DFT results

Rb3GdF6 (space group P21/c)
functional: DFT-PBE
formation enthalpy: -3.3 eV/atom